Calculated properties

## KInS2 (Pna21, #33), +2% biaxial strain in the (100) plane, other dimensions held
PBEsol results
calculated Eg^dir: 1.954 eV